Relaxed structures from a DFT study of these cases, among others:
- tricarbonyl(trimethylenemethane)ruthenium adsorbed on a full inhibitor layer of aniline (bound by aniline + OH* → C6H6N* + H2O; 3.6 per nm²) on wurtzite CoO(0001) with 5.7 bridging OH per nm² (a model of cobalt's native oxide)
- the reaction Ru(tmm)(CO)3 → C7H5O3Ru* + H* (by C-H scission, and then H2O leaves to the gas; Ru(tmm)(CO)3 = tricarbonyl(trimethylenemethane)ruthenium) at a full inhibitor layer of aniline (bound by aniline + OH* → C6H6N* + H2O; 3.6 per nm²) on wurtzite CoO(0001) with 5.7 bridging OH per nm² (a model of cobalt's native oxide)
- the reaction Ru(tmm)(CO)3 → Ru(tmm)(CO)2* + CO (Ru(tmm)(CO)3 = tricarbonyl(trimethylenemethane)ruthenium) at a full inhibitor layer of aniline (bound by aniline + OH* → C6H6N* + H2O; 3.6 per nm²) on wurtzite CoO(0001) with 5.7 bridging OH per nm² (a model of cobalt's native oxide)
- the reaction O-H* + Ru(tmm)(CO)3 → O-Ru(CO)3(tmm·H)* (Ru(tmm)(CO)3 = tricarbonyl(trimethylenemethane)ruthenium) at a full inhibitor layer of aniline (bound by aniline + OH* → C6H6N* + H2O; 3.6 per nm²) on wurtzite CoO(0001) with 5.7 bridging OH per nm² (a model of cobalt's native oxide)
- the reaction [C6H6N]* + Ru(tmm)(CO)3 → [C6H6N]Ru(tmm)(CO)2* + CO (Ru(tmm)(CO)3 = tricarbonyl(trimethylenemethane)ruthenium) at a full inhibitor layer of aniline (bound by aniline + OH* → C6H6N* + H2O; 3.6 per nm²) on wurtzite CoO(0001) with 5.7 bridging OH per nm² (a model of cobalt's native oxide)
- tricarbonyl(trimethylenemethane)ruthenium adsorbed on a full inhibitor layer of aniline (bound by aniline + OH* → C6H6N* + H2O; 3.6 per nm²), less one molecule per cell, on wurtzite CoO(0001) with 5.7 bridging OH per nm² (a model of cobalt's native oxide)
- the reaction O-H* + Ru(tmm)(CO)3 → O-Ru(CO)3(tmm·H)* (Ru(tmm)(CO)3 = tricarbonyl(trimethylenemethane)ruthenium) at a full inhibitor layer of aniline (bound by aniline + OH* → C6H6N* + H2O; 3.6 per nm²), less one molecule per cell, on wurtzite CoO(0001) with 5.7 bridging OH per nm² (a model of cobalt's native oxide)
- the reaction Ru(tmm)(CO)3 → C7H5O3Ru* + H* (by C-H scission, and then H2O leaves to the gas; Ru(tmm)(CO)3 = tricarbonyl(trimethylenemethane)ruthenium) at a full inhibitor layer of aniline (bound by aniline + OH* → C6H6N* + H2O; 3.6 per nm²), less one molecule per cell, on wurtzite CoO(0001) with 5.7 bridging OH per nm² (a model of cobalt's native oxide)

They can include metastable forms and reference structures, such as a clean host or a free molecule. Learned potentials proposed many of the starting structures, and made any amorphous part.

A slab (C37Co48H47N5O54Ru), relaxed in r2SCAN+rVV10 with the first 40 atoms held:
192
Lattice="12.7368 0 0 -6.3684 11.0304 0 0 0 30" pbc="T T F"
H 1.754 0.906 6
H 8.122 0.905 6.001
H 0.161 3.662 6
H 6.529 3.664 6.001
H -1.429 6.42 6.001
H 4.937 6.42 6
H -3.023 9.176 6.001
H 3.343 9.177 6.001
O 1.616 0.841 6.953
O 7.983 0.842 6.953
O 4.662 0.851 7.036
O 11.029 0.853 7.035
O 0.023 3.599 6.952
O 3.07 3.609 7.035
O 6.391 3.6 6.953
O 9.437 3.61 7.036
O -1.568 6.356 6.953
O 1.477 6.366 7.035
O 4.799 6.357 6.953
O 7.845 6.368 7.035
O -3.161 9.113 6.953
O -0.115 9.124 7.035
O 3.206 9.114 6.953
O 6.253 9.125 7.036
Co -0.131 1.685 7.573
Co 6.237 1.686 7.574
Co -1.722 4.443 7.574
Co 4.645 4.444 7.575
Co -3.314 7.199 7.574
Co 3.053 7.201 7.575
Co -4.906 9.958 7.574
Co 1.461 9.959 7.574
Co 3.227 1.888 7.74
Co 9.595 1.89 7.74
Co 1.635 4.645 7.739
Co 8.002 4.647 7.74
Co 0.044 7.403 7.741
Co 6.411 7.405 7.74
Co -1.549 10.16 7.74
Co 4.818 10.162 7.739
O -0.073 1.832 9.526
O 6.355 1.896 9.499
O 3.212 7.347 9.499
O -3.115 7.406 9.477
O 1.56 10.049 9.533
O -4.837 10.104 9.542
O -1.666 4.558 9.557
O 4.659 4.62 9.568
O 3.164 1.825 9.698
O 9.503 1.855 9.67
O 1.538 4.551 9.693
O 7.941 4.614 9.667
O -0.004 7.351 9.688
O 6.295 7.394 9.693
O -1.514 10.127 9.696
O 4.805 10.141 9.704
Co 7.901 0.882 10.132
Co 7.991 6.522 10.099
Co -3.194 9.236 10.13
Co 1.497 0.916 10.199
Co 6.288 3.724 10.155
Co -1.621 6.404 10.231
Co 1.636 6.442 10.22
Co 3.18 9.166 10.176
Co 4.817 0.961 10.29
Co -0.09 3.626 10.26
Co 4.715 6.44 10.333
Co 11.089 0.971 10.376
Co 3.127 3.662 10.38
Co 9.497 3.671 10.389
Co 0.031 9.167 10.429
Co 6.363 9.22 10.437
O 7.861 0.719 12.037
O 8.108 6.624 12.001
O -3.159 9.213 12.046
O 1.502 0.95 12.14
O 6.296 3.782 12.096
O 1.781 6.484 12.134
O 3.298 9.021 12.093
O 4.935 1.018 12.239
O -0.029 3.561 12.227
O -1.588 6.293 12.159
O 10.969 1.061 12.291
O 4.789 6.471 12.312
O 3.046 3.6 12.416
O 9.299 3.638 12.353
O -0.008 9.06 12.435
O 6.376 9.218 12.459
Co -1.69 4.418 12.651
Co 4.674 4.616 12.721
Co 1.709 9.965 12.729
Co 3.18 1.681 12.804
Co 6.559 1.954 12.757
Co 7.817 4.865 12.778
Co -3.11 7.477 12.849
Co -1.612 10.148 12.842
Co -4.688 10.16 12.847
Co 1.453 4.691 12.854
Co 0.055 7.099 12.9
Co 6.497 7.284 12.892
Co 4.689 10.202 12.864
Co -0.046 1.773 13.033
Co 9.23 1.709 13.143
Co 3.219 7.385 13.111
O 3.07 10.783 14.017
O -3.134 10.975 13.986
H 5.394 3.861 14.227
H -2.104 5.079 14.299
N 7.667 2.4 14.409
N 0.578 5.738 14.367
N 7.111 5.939 14.375
H 7.907 3.388 14.508
N -2.559 7.362 14.646
H -1.691 6.845 14.722
H 6.098 0.31 14.82
N -0.318 1.042 14.78
H 7.893 6.415 14.826
H 1.365 6.169 14.867
H 2.94 10.458 14.922
H 11.44 0.831 14.961
C -1.463 4.518 15.001
C 5.203 4.577 15.045
H -3.194 10.993 14.951
H 2.162 1.9 15.142
O 3.075 7.426 15.07
O 5.589 8.963 15.244
C -0.149 4.944 15.261
C 6.211 5.515 15.348
H -4.556 9.002 15.286
O -0.414 9.009 15.258
H 3.726 6.829 15.458
C 7.115 2.005 15.645
C 6.286 0.883 15.723
H 3.533 3.431 15.731
H 9.57 3.428 15.691
C 0.577 8.787 15.809
C -2.162 3.745 15.927
C -2.931 7.737 15.911
C 0.37 1.061 15.968
C 4.273 4.174 16
C 1.698 1.519 16.05
C -4.003 8.613 16.139
C 5.461 8.889 16.37
C 0.426 4.531 16.469
H 1.458 4.794 16.655
C 6.279 5.98 16.672
C 7.323 2.742 16.819
H 7.928 3.64 16.795
C 5.7 0.497 16.921
H -1.418 6.556 16.894
Ru 2.105 8.595 16.864
C 2.664 10.376 16.854
H -1.313 10.656 16.948
H 7.077 6.662 16.951
C -2.244 7.242 17.044
C -1.606 3.424 17.15
O 9.275 0.426 17.197
H 11.468 0.369 17.173
C -0.233 0.67 17.183
C 2.382 1.563 17.256
H 3.41 1.902 17.277
C 4.345 4.659 17.294
C -0.302 3.838 17.417
C -4.358 8.983 17.427
C 5.376 5.537 17.625
H -5.179 9.669 17.568
H 10.568 2.847 17.871
C 6.742 2.354 18.016
H 3.656 4.301 18.05
C 5.929 1.228 18.08
H 2.262 6.008 18.092
H 0.523 6.601 18.228
C 1.577 6.839 18.19
C -2.613 7.611 18.325
C 0.443 0.746 18.391
C 1.763 1.18 18.443
H 0.17 3.572 18.355
C -3.674 8.491 18.532
H 5.493 5.87 18.65
H 4.135 7.52 18.573
C 3.42 8.322 18.689
H 0.082 8.935 18.726
C 1.149 9.125 18.733
H 6.922 2.949 18.904
C 2.044 8.009 18.854
H 5.468 0.929 19.014
H 3.806 9.254 19.083
H 1.447 10.09 19.126
H -2.068 7.204 19.17
H -0.072 0.452 19.3
H 2.303 1.216 19.381
H -3.962 8.792 19.532

A slab (C36Co48H47N5O53Ru), relaxed in r2SCAN+rVV10 with the first 40 atoms held:
190
Lattice="12.7368 0 0 -6.3684 11.0304 0 0 0 30" pbc="T T F"
H 1.754 0.906 6
H 8.122 0.905 6.001
H 0.161 3.662 6
H 6.529 3.664 6.001
H -1.429 6.42 6.001
H 4.937 6.42 6
H -3.023 9.176 6.001
H 3.343 9.177 6.001
O 1.616 0.841 6.953
O 7.983 0.842 6.953
O 4.662 0.851 7.036
O 11.029 0.853 7.035
O 0.023 3.599 6.952
O 3.07 3.609 7.035
O 6.391 3.6 6.953
O 9.437 3.61 7.036
O -1.568 6.356 6.953
O 1.477 6.366 7.035
O 4.799 6.357 6.953
O 7.845 6.368 7.035
O -3.161 9.113 6.953
O -0.115 9.124 7.035
O 3.206 9.114 6.953
O 6.253 9.125 7.036
Co -0.131 1.685 7.573
Co 6.237 1.686 7.574
Co -1.722 4.443 7.574
Co 4.645 4.444 7.575
Co -3.314 7.199 7.574
Co 3.053 7.201 7.575
Co -4.906 9.958 7.574
Co 1.461 9.959 7.574
Co 3.227 1.888 7.74
Co 9.595 1.89 7.74
Co 1.635 4.645 7.739
Co 8.002 4.647 7.74
Co 0.044 7.403 7.741
Co 6.411 7.405 7.74
Co -1.549 10.16 7.74
Co 4.818 10.162 7.739
O -0.04 1.841 9.533
O 6.359 1.892 9.488
O 3.195 7.335 9.498
O -3.092 7.425 9.485
O 1.537 10.045 9.527
O -1.659 4.586 9.561
O 4.649 4.599 9.561
O -4.842 10.094 9.552
O 3.136 1.822 9.701
O 9.516 1.864 9.667
O 1.546 4.567 9.691
O 7.952 4.609 9.663
O 0 7.345 9.705
O 6.297 7.388 9.687
O -1.541 10.111 9.7
O 4.799 10.14 9.693
Co 7.912 0.882 10.102
Co 6.291 3.721 10.127
Co 8.008 6.524 10.062
Co 3.17 9.166 10.133
Co 4.804 0.959 10.248
Co -3.218 9.238 10.204
Co 1.498 0.889 10.253
Co 11.113 0.975 10.347
Co -0.083 3.65 10.257
Co -1.618 6.415 10.275
Co 1.633 6.438 10.269
Co 4.712 6.426 10.294
Co 3.113 3.657 10.389
Co 9.515 3.679 10.389
Co 0.011 9.166 10.433
Co 6.355 9.219 10.44
O 7.87 0.715 12.001
O 8.148 6.61 11.961
O 3.271 9.021 12.044
O 6.303 3.77 12.061
O -3.186 9.257 12.125
O 1.509 0.889 12.211
O 4.932 1.042 12.185
O -0.051 3.616 12.213
O -1.572 6.366 12.239
O 1.801 6.467 12.19
O 10.991 1.04 12.26
O 4.785 6.424 12.264
O 3.01 3.608 12.428
O 9.345 3.649 12.352
O 6.34 9.197 12.445
O -0.022 9.081 12.456
Co 6.562 1.942 12.714
Co 4.669 4.575 12.696
Co 7.834 4.844 12.728
Co 1.701 9.967 12.708
Co 3.181 1.695 12.804
Co -1.703 4.513 12.751
Co 6.489 7.232 12.791
Co -1.616 10.197 12.833
Co 4.667 10.182 12.823
Co 0.1 7.138 12.925
Co -3.109 7.483 12.864
Co -0.043 1.789 12.982
Co 1.425 4.689 12.959
Co 9.246 1.702 13.089
Co 3.271 7.402 13.083
Co -4.723 10.151 13.095
O 3.358 0.053 14.034
O 3.083 10.787 13.953
H 5.453 3.839 14.167
H -1.041 3.631 14.33
N 7.136 5.916 14.295
N 7.685 2.369 14.358
H 7.294 8.558 14.429
H 7.919 3.356 14.479
N 0.613 5.778 14.475
H 7.933 6.391 14.723
H 6.196 0.19 14.763
N -0.428 1.444 14.826
N -2.958 7.655 14.761
H 3.014 10.453 14.865
H 3.34 0.024 14.997
H 11.323 1.259 15.002
C -1.352 4.435 15.016
C 5.256 4.549 14.988
H 1.341 6.285 14.985
O 3.484 7.742 14.994
H 2.172 1.729 15.13
H -2.134 7.262 15.202
C 6.252 5.501 15.278
C -4.938 8.939 15.319
C -0.397 5.408 15.365
H 4.122 7.131 15.382
O -0.175 8.8 15.419
C 7.12 1.95 15.577
H 9.679 3.296 15.612
C -3.654 8.423 15.641
C 6.34 0.795 15.656
H 3.625 3.365 15.692
C 10.329 4.122 15.874
C 0.87 8.801 15.919
C 0.22 1.728 16.008
C 4.359 4.114 15.956
H 6.012 9.914 15.993
C 1.619 1.832 16.06
C 7.014 9.599 16.267
C -0.533 6.007 16.625
C 6.322 5.983 16.598
C 7.277 2.706 16.745
H 7.837 3.629 16.699
C 2.887 10.626 16.735
Ru 2.517 8.8 16.802
C 5.746 0.41 16.85
H 0.211 6.724 16.933
H 7.086 6.711 16.854
C -3.17 8.715 16.939
H -1.239 10.55 16.874
O 9.409 0.699 17.046
C -2.559 4.773 17.086
C -0.469 1.9 17.227
H 11.19 1.872 17.225
H -2.181 8.365 17.209
C 2.292 1.982 17.262
H 3.376 1.968 17.274
C 4.46 4.575 17.254
C -1.586 5.694 17.466
C -5.238 9.832 17.541
C 5.462 5.494 17.567
H 9.371 4.518 17.761
C 6.705 2.31 17.941
H 3.052 6.22 17.875
C -3.949 9.396 17.856
C 5.931 1.157 18.007
H 3.794 4.196 18.018
H 4.922 7.94 18.074
C 2.371 7.003 18.165
C 4.155 8.652 18.346
H -5.829 10.373 18.266
C 0.205 2.108 18.418
H -1.648 6.172 18.437
C 1.596 2.123 18.458
H 1.379 6.682 18.454
H 5.567 5.84 18.59
H 4.504 9.617 18.693
H 6.849 2.922 18.825
C 2.871 8.199 18.755
C 1.869 9.232 18.826
H -3.546 9.597 18.844
H 5.465 0.853 18.936
H 0.844 8.94 19.028
H 2.145 10.217 19.184
H -0.368 2.244 19.329
H 2.127 2.242 19.395

A slab (C37Co48H47N5O54Ru), relaxed in r2SCAN+rVV10 with the first 40 atoms held:
192
Lattice="12.7368 0 0 -6.3684 11.0304 0 0 0 30" pbc="T T F"
H 1.754 0.906 6
H 8.122 0.905 6.001
H 0.161 3.662 6
H 6.529 3.664 6.001
H -1.429 6.42 6.001
H 4.937 6.42 6
H -3.023 9.176 6.001
H 3.343 9.177 6.001
O 1.616 0.841 6.953
O 7.983 0.842 6.953
O 4.662 0.851 7.036
O 11.029 0.853 7.035
O 0.023 3.599 6.952
O 3.07 3.609 7.035
O 6.391 3.6 6.953
O 9.437 3.61 7.036
O -1.568 6.356 6.953
O 1.477 6.366 7.035
O 4.799 6.357 6.953
O 7.845 6.368 7.035
O -3.161 9.113 6.953
O -0.115 9.124 7.035
O 3.206 9.114 6.953
O 6.253 9.125 7.036
Co -0.131 1.685 7.573
Co 6.237 1.686 7.574
Co -1.722 4.443 7.574
Co 4.645 4.444 7.575
Co -3.314 7.199 7.574
Co 3.053 7.201 7.575
Co -4.906 9.958 7.574
Co 1.461 9.959 7.574
Co 3.227 1.888 7.74
Co 9.595 1.89 7.74
Co 1.635 4.645 7.739
Co 8.002 4.647 7.74
Co 0.044 7.403 7.741
Co 6.411 7.405 7.74
Co -1.549 10.16 7.74
Co 4.818 10.162 7.739
O 6.377 1.915 9.491
O 3.174 7.304 9.537
O -3.169 7.395 9.515
O 1.515 10.04 9.514
O -4.845 10.117 9.517
O -0.075 1.798 9.555
O -1.602 4.571 9.554
O 4.704 4.616 9.565
O 9.557 1.843 9.676
O 3.166 1.859 9.685
O 1.573 4.524 9.697
O 7.973 4.614 9.674
O -0.032 7.289 9.694
O 6.314 7.378 9.683
O -1.715 10.135 9.663
O 4.667 10.137 9.681
Co 7.915 0.893 10.055
Co 1.534 0.898 10.21
Co 4.812 0.971 10.223
Co 6.32 3.736 10.2
Co 7.98 6.5 10.224
Co 3.108 9.122 10.199
Co -0.127 9.175 10.189
Co -0.048 3.611 10.281
Co 9.551 3.681 10.336
Co -1.688 6.4 10.283
Co 1.601 6.382 10.293
Co 4.739 6.428 10.331
Co -3.321 9.187 10.312
Co 6.312 9.255 10.306
Co 11.109 0.926 10.423
Co 3.18 3.681 10.413
O 8.043 0.64 11.957
O 1.694 0.936 12.123
O 5.052 1.066 12.147
O 6.435 3.736 12.133
O 8.002 6.544 12.147
O -1.688 6.35 12.239
O 1.63 6.368 12.24
O 3.098 8.992 12.166
O -3.348 9.215 12.21
O -0.281 9.177 12.18
O 6.212 9.408 12.212
O 0.038 3.527 12.257
O 9.512 3.61 12.305
O 4.865 6.463 12.305
O 11.058 0.937 12.411
O 3.208 3.671 12.43
Co 1.464 9.856 12.406
Co -0.039 7.303 12.631
Co 6.711 1.894 12.679
Co -1.56 4.504 12.688
Co -1.817 10.24 12.722
Co 3.32 1.762 12.76
Co 7.99 4.758 12.843
Co 6.458 7.534 12.804
Co 0.127 1.685 12.947
Co 9.372 1.717 12.941
Co 4.877 4.632 12.892
Co 4.573 10.068 12.852
Co 1.559 4.572 13.062
Co 3.191 7.237 13.076
Co -3.292 7.475 13.172
Co -4.874 10.302 13.33
O 3.399 0.144 14.045
O 7.621 8.428 14.125
H -1.006 3.424 14.245
H 0.308 10.687 14.201
N 7.951 2.021 14.331
H 5.644 3.365 14.33
H 2.686 9.846 14.521
N 0.311 0.623 14.643
O 0.139 7.521 14.599
H 8.091 2.984 14.65
H 12.127 0.213 14.771
N 7.767 4.975 14.755
N 1.141 4.897 14.949
H 0.529 6.651 14.877
N -2.5 7.175 14.944
H -0.836 7.505 14.874
C 3.815 7.47 14.932
H 3.704 0.225 14.955
H -2.175 6.207 15.011
C 5.487 4.173 15.054
H 7.63 8.268 15.075
C 3.629 9.916 15.057
C 6.672 0.117 15.19
H 8.479 5.508 15.246
C 4.443 8.722 15.233
H 2.628 1.792 15.323
C -1.005 3.775 15.281
H 4.397 6.638 15.336
C 7.361 1.318 15.396
H 3.929 10.898 15.402
H 3.518 3.481 15.544
C 6.648 4.883 15.5
H 1.928 5.232 15.502
H 9.903 2.75 15.696
H -3.531 9.551 15.665
C 0.154 4.417 15.775
C 0.74 0.999 15.929
C 4.369 4.05 15.896
H -0.991 9.646 15.992
C 10.736 3.293 16.127
C 2.005 1.548 16.172
C -2.927 7.56 16.217
C -0.447 10.56 16.195
C 5.352 8.765 16.341
C -3.454 8.836 16.474
H 5.878 7.848 16.579
H 5.862 9.678 16.609
C 7.335 1.862 16.69
C 6.598 5.435 16.806
H 11.615 0.539 16.908
H 7.858 2.793 16.882
Ru 3.216 8.659 16.933
C -0.091 0.839 17.05
C 4.343 4.619 17.15
H -2.399 5.7 17.136
C 1.329 8.266 17.102
C 0.222 4.567 17.179
H 7.479 5.946 17.181
C -2.816 6.682 17.305
O 0.299 7.901 17.442
C 5.866 0.105 17.46
C 2.462 1.787 17.46
C -1.901 3.449 17.499
H 3.468 2.162 17.6
H 1.094 5.055 17.604
C 5.494 5.281 17.607
C 6.595 1.265 17.701
C -3.874 9.193 17.749
H 3.476 4.514 17.788
H -4.282 10.182 17.908
C -0.771 4.089 18.011
C 3.231 10.137 18.121
H 10.073 3.054 18.159
H -1.103 10.676 18.237
C 0.352 1.096 18.337
C 3.401 7.449 18.367
C 1.647 1.545 18.561
H 5.522 5.68 18.613
C -3.22 7.047 18.579
H 6.577 1.725 18.682
O 9.626 0.006 18.831
C -3.767 8.305 18.814
H -0.66 4.212 19.083
H -0.332 0.953 19.166
O 3.444 6.82 19.326
H -3.11 6.335 19.391
H 2.009 1.722 19.566
H -4.094 8.593 19.805

A slab (C37Co48H45N5O53Ru), relaxed in r2SCAN+rVV10 with the first 40 atoms held:
189
Lattice="12.7368 0 0 -6.3684 11.0304 0 0 0 30" pbc="T T F"
H 1.754 0.906 6
H 8.122 0.905 6.001
H 0.161 3.662 6
H 6.529 3.664 6.001
H -1.429 6.42 6.001
H 4.937 6.42 6
H -3.023 9.176 6.001
H 3.343 9.177 6.001
O 1.616 0.841 6.953
O 7.983 0.842 6.953
O 4.662 0.851 7.036
O 11.029 0.853 7.035
O 0.023 3.599 6.952
O 3.07 3.609 7.035
O 6.391 3.6 6.953
O 9.437 3.61 7.036
O -1.568 6.356 6.953
O 1.477 6.366 7.035
O 4.799 6.357 6.953
O 7.845 6.368 7.035
O -3.161 9.113 6.953
O -0.115 9.124 7.035
O 3.206 9.114 6.953
O 6.253 9.125 7.036
Co -0.131 1.685 7.573
Co 6.237 1.686 7.574
Co -1.722 4.443 7.574
Co 4.645 4.444 7.575
Co -3.314 7.199 7.574
Co 3.053 7.201 7.575
Co -4.906 9.958 7.574
Co 1.461 9.959 7.574
Co 3.227 1.888 7.74
Co 9.595 1.89 7.74
Co 1.635 4.645 7.739
Co 8.002 4.647 7.74
Co 0.044 7.403 7.741
Co 6.411 7.405 7.74
Co -1.549 10.16 7.74
Co 4.818 10.162 7.739
O -0.066 1.798 9.55
O 6.379 1.893 9.5
O 3.198 7.343 9.519
O -3.17 7.4 9.514
O 1.454 10.02 9.52
O -4.815 10.133 9.511
O -1.628 4.576 9.556
O 4.699 4.617 9.563
O 3.196 1.849 9.692
O 9.518 1.817 9.679
O 1.574 4.539 9.695
O 7.939 4.611 9.669
O -0.061 7.286 9.683
O 6.317 7.391 9.674
O -1.64 10.091 9.694
O 4.679 10.156 9.674
Co 7.892 0.853 10.11
Co 1.548 0.91 10.217
Co -0.056 3.618 10.242
Co 6.301 3.712 10.211
Co 1.601 6.428 10.226
Co 7.976 6.503 10.203
Co 3.09 9.168 10.162
Co 4.829 0.934 10.25
Co 9.518 3.668 10.3
Co -1.693 6.411 10.309
Co 4.745 6.437 10.307
Co -3.293 9.197 10.302
Co 6.33 9.271 10.277
Co 11.104 0.946 10.41
Co 3.178 3.677 10.405
Co -0.113 9.104 10.354
O 8.01 0.585 12.028
O 1.695 0.966 12.133
O 6.388 3.713 12.145
O 1.693 6.49 12.141
O 7.985 6.553 12.122
O 3.107 9.124 12.122
O 5.073 0.996 12.18
O 0.02 3.536 12.22
O -1.708 6.324 12.249
O -3.335 9.261 12.2
O 6.25 9.438 12.176
O 9.425 3.588 12.269
O 4.877 6.492 12.279
O 11.064 0.998 12.397
O 3.176 3.676 12.431
O -0.248 8.937 12.444
Co 1.392 9.797 12.433
Co -1.635 4.461 12.565
Co 6.703 1.881 12.733
Co 3.346 1.752 12.756
Co 7.934 4.772 12.833
Co 6.468 7.56 12.802
Co 4.629 10.129 12.805
Co -1.766 10.162 12.822
Co 1.526 4.658 12.872
Co 4.845 4.664 12.879
Co 0.133 1.727 12.961
Co 9.352 1.712 12.953
Co -0.03 7.01 13.022
Co 3.235 7.359 12.966
Co -3.312 7.508 13.114
Co -4.859 10.33 13.32
O 3.425 0.166 14.068
O 7.556 8.498 14.133
H -1.209 3.703 14.247
N 7.978 2.111 14.365
H 5.598 3.426 14.355
N 0.708 5.634 14.44
H 2.807 10.087 14.351
H 8.172 3.095 14.575
H 0.062 10.944 14.62
N 0.309 0.678 14.653
N 7.694 5.08 14.735
H 12.145 0.228 14.78
H 1.476 6.18 14.838
N -2.507 7.26 14.821
C 3.769 7.617 14.845
H -1.984 6.388 14.878
H 3.68 0.292 14.989
C 5.417 4.272 15.026
C 3.682 10.075 14.995
H 7.651 8.3 15.072
H 8.402 5.646 15.198
C 4.43 8.841 15.203
H 2.592 1.9 15.3
C -0.994 4.069 15.256
H 4.276 6.762 15.297
H 10.376 0.002 15.382
C 6.551 0.487 15.54
C 7.401 1.599 15.548
H 3.424 3.621 15.485
C 0.047 4.981 15.488
C 6.569 5.002 15.472
H -3.519 9.615 15.603
C 4.272 4.194 15.838
C 0.741 1.047 15.936
O 0.127 8.333 15.907
H 10.286 2.727 16.056
C -2.871 7.628 16.102
C 1.988 1.643 16.161
C -1.668 3.441 16.292
C 1.188 8.573 16.262
C 5.232 8.826 16.391
C -3.418 8.89 16.399
H -1.208 10.305 16.634
C 5.831 0.126 16.672
H 5.695 7.884 16.651
Ru 3.027 8.808 16.739
H 5.762 9.709 16.714
C 7.558 2.288 16.762
H 8.205 3.158 16.795
C 0.408 5.193 16.826
C 6.486 5.602 16.756
H 11.652 0.512 16.951
H -2.321 5.753 16.988
H 1.226 5.871 17.038
C -0.061 0.842 17.073
C 4.215 4.81 17.067
H 7.359 6.126 17.135
C -2.73 6.734 17.181
C 2.456 1.897 17.442
C 5.356 5.486 17.53
H 3.445 2.32 17.567
C -1.311 3.689 17.61
H 3.326 4.734 17.679
C -3.819 9.221 17.686
C 5.967 0.842 17.855
C 6.848 1.918 17.893
C -0.251 4.554 17.864
H -4.235 10.204 17.869
C 2.979 10.243 17.995
C 2.94 7.54 18.145
C 0.401 1.097 18.355
H -1.827 3.188 18.419
H 5.348 5.935 18.517
C -3.114 7.073 18.467
C 1.677 1.606 18.557
O 9.382 0.079 18.742
H 5.393 0.56 18.729
C -3.674 8.32 18.736
H 6.977 2.486 18.807
H 0.064 4.742 18.884
O 2.858 6.865 19.069
H -0.257 0.909 19.197
H -2.983 6.348 19.264
H 2.051 1.792 19.556
H -3.983 8.587 19.739
